Relaxed structures from a DFT study of the aqueous cleavage of the B-O bond of B(OH)2-OPO(OH)2 (a cluster model of borophosphosilicate glass) by H3PO4; 3 further explicit waters

They can include metastable forms and fragments. Learned potentials proposed many of the starting structures.

The reactants' complex (1 B, 13 H, 13 O and 2 P atoms, singlet), relaxed in B3LYP-D4 in a continuum of water:
29
pbc="F F F"
O -0.548 1.635 0.648
P -1.476 1.666 -0.538
O -2.337 0.467 -0.802
O -2.379 2.962 -0.325
O -0.643 2.035 -1.844
B 0.021 1.38 -2.877
O 0.174 2.14 -4.005
O 0.504 0.117 -2.83
O -0.22 -3.846 -0.633
P -0.351 -2.343 -0.163
O -0.439 -2.405 1.389
O 0.768 -1.468 -0.651
O -1.729 -1.969 -0.778
O 1.743 0.571 0.532
O 2.172 0.082 3.075
O -0.603 -0.241 2.67
H -1.956 -0.956 -0.79
H -3.092 3.072 -0.978
H 0.671 1.685 -4.702
H 0.482 -0.391 -1.984
H 0.594 -4.301 -0.354
H -0.506 -1.497 1.91
H 1.455 -0.311 0.103
H 2.681 -0.717 3.292
H 1.994 0.377 1.49
H 0.853 1.096 0.565
H 2.579 0.797 3.59
H -0.721 0.462 1.987
H 0.309 -0.099 3.002

The products' complex (1 B, 13 H, 13 O and 2 P atoms, singlet), relaxed in B3LYP-D4 in a continuum of water:
29
pbc="F F F"
O -0.716 -0.201 1.937
P 0.491 0.771 1.733
O 1.691 0.269 2.621
O 0.095 2.1 2.443
O 0.869 0.941 0.293
B -1.095 1.019 -1.826
O -1.639 2.224 -1.461
O -0.101 0.945 -2.75
O -2.405 -2.437 -1.843
P -1.191 -1.63 -1.203
O 0.048 -1.765 -2.054
O -1.111 -2.041 0.234
O -1.678 -0.099 -1.241
O 2.723 -1.962 1.492
O -1.879 3.175 1.194
O 2.137 -0.89 -0.868
H 2.121 -0.565 2.274
H -0.702 2.564 1.99
H -1.239 2.976 -1.926
H 0.192 0.021 -2.876
H -2.49 -2.35 -2.808
H 1.371 -1.359 -1.367
H -0.856 -0.948 1.242
H 2.228 -2.759 1.746
H 3.655 -2.164 1.681
H -1.857 2.8 0.285
H -2.73 2.896 1.566
H 2.408 -1.452 -0.083
H 1.662 -0.076 -0.424

An intermediate (1 B, 13 H, 13 O and 2 P atoms, singlet), relaxed in B3LYP-D4 in a continuum of water:
29
pbc="F F F"
O -1.759 1.021 -1.56
P -0.598 0.207 -2.08
O 0.702 0.979 -2.238
O -0.933 -0.357 -3.535
O -0.391 -1.076 -1.209
B 0.192 -1.305 0.135
O 1.561 -1.79 -0.091
O -0.62 -2.207 0.909
O 0.075 2.369 1.62
P -0.619 0.99 1.612
O -2.004 1.034 0.919
O -0.829 0.638 3.098
O 0.304 0.001 0.885
O 1.002 3.122 -0.596
O -1.304 -1.797 3.466
O 2.786 -0.208 -1.571
H 0.882 2.373 -1.238
H -1.798 -0.796 -3.61
H 2.352 -0.932 -0.922
H -1.09 -2.096 2.54
H 0.447 2.704 0.696
H 3.191 -0.675 -2.323
H -1.961 1.05 -0.137
H 0.495 3.863 -0.964
H -0.715 -3.071 0.484
H -2.247 -1.988 3.593
H -1.074 -0.364 3.308
H 1.946 0.327 -1.929
H 2.008 -2.017 0.738

An intermediate (1 B, 13 H, 13 O and 2 P atoms, singlet), relaxed in B3LYP-D4 in a continuum of water:
29
pbc="F F F"
O -1.907 0.94 -1.572
P -0.645 0.173 -2.083
O 0.563 1.032 -2.255
O -1.049 -0.406 -3.494
O -0.432 -1.055 -1.156
B 0.188 -1.274 0.165
O 1.595 -1.81 -0.17
O -0.518 -2.237 0.935
O 0.27 2.323 1.685
P -0.529 0.985 1.639
O -1.866 1.079 0.968
O -0.619 0.605 3.151
O 0.406 -0.035 0.908
O 0.928 3.197 -0.631
O -1.455 -1.802 3.445
O 2.875 -0.133 -1.52
H 0.785 2.444 -1.257
H -1.849 -0.961 -3.511
H 2.192 -1.143 -0.731
H -1.187 -2.096 2.538
H 0.519 2.706 0.763
H 3.33 -0.527 -2.281
H -1.951 1.035 -0.548
H 0.341 3.905 -0.941
H -0.76 -3.025 0.428
H -2.423 -1.871 3.465
H -1.001 -0.33 3.334
H 2.102 0.366 -1.893
H 2.095 -2.085 0.619

The reactants' complex (1 B, 13 H, 13 O and 2 P atoms, singlet), relaxed in B3LYP-D4 in a continuum of water:
29
pbc="F F F"
O -0.922 0.597 1.777
P 0.557 0.766 1.719
O 1.39 -0.339 2.417
O 1.088 2.069 2.385
O 1.069 0.751 0.211
B 0.724 1.435 -0.944
O 1.383 1.024 -2.068
O -0.179 2.456 -0.884
O -2.708 -2.641 -1.453
P -1.689 -1.547 -0.918
O -0.321 -2.279 -0.646
O -2.25 -1.192 0.499
O -1.593 -0.44 -1.891
O 0.726 -2.727 1.867
O 0.076 4.185 1.343
O 1.636 -1.76 -2.189
H 0.034 -3.054 2.463
H 0.678 2.943 2.036
H 1.149 1.496 -2.882
H -0.38 2.876 -1.735
H -2.818 -3.428 -0.89
H 1.628 -0.778 -2.253
H -1.717 -0.491 1.015
H 0.297 -2.651 0.983
H 1.11 -1.317 2.22
H -0.769 4.447 1.742
H -0.157 3.77 0.486
H 0.447 -2.092 -1.311
H 1.511 -2.079 -3.096

The products' complex (1 B, 13 H, 13 O and 2 P atoms, singlet), relaxed in B3LYP-D4 in a continuum of water:
29
pbc="F F F"
O -1.131 1.859 -1.133
P -1.042 0.608 -2.096
O 0.03 0.977 -3.163
O -2.354 0.646 -2.999
O -0.84 -0.663 -1.365
B 1.143 -0.6 0.676
O 2.027 0.158 -0.014
O 1.2 -1.965 0.671
O -1.23 0.386 3.509
P -1.275 0.139 1.947
O -1.965 1.231 1.212
O -1.985 -1.226 1.796
O 0.228 0.014 1.534
O -0.635 -3.321 2.189
O 1.421 2.726 -0.207
O 2.353 -0.002 -2.749
H -1.461 -2.094 2.026
H -3.181 0.493 -2.51
H 2.355 -0.08 -1.766
H 0.162 -3.015 1.698
H -0.906 1.262 3.784
H 2.425 -0.91 -3.083
H -1.492 1.633 -0.206
H -0.348 -3.444 3.108
H 1.876 -2.332 0.08
H 1.309 3.201 0.631
H 0.514 2.606 -0.555
H 0.966 0.574 -3.017
H 1.835 1.141 0.004

An intermediate (1 B, 13 H, 13 O and 2 P atoms, singlet), relaxed in B3LYP-D4 in a continuum of water:
29
pbc="F F F"
O -1.43 0.235 2.085
P 0.057 0.666 1.907
O 1.015 -0.263 2.684
O 0.228 2.051 2.547
O 0.439 0.62 0.422
B -0.182 0.952 -0.921
O 0.873 1.065 -1.899
O -1.005 2.125 -0.756
O -2.182 -2.36 -1.876
P -1.262 -1.632 -0.813
O 0.112 -2.386 -0.755
O -1.961 -1.696 0.503
O -1.023 -0.212 -1.367
O 1.282 -2.606 1.778
O -0.424 3.951 1.081
O 1.982 -1.369 -2.107
H 1.111 -1.242 2.332
H -0.037 2.901 1.96
H 1.436 1.836 -1.735
H -1.405 2.404 -1.593
H -1.816 -2.419 -2.777
H 1.99 -1.653 -3.035
H -1.711 -0.559 1.495
H 0.856 -2.611 0.891
H 0.793 -3.259 2.304
H 0.342 4.495 0.838
H -0.638 3.4 0.276
H 0.884 -2.014 -1.354
H 1.676 -0.42 -2.116
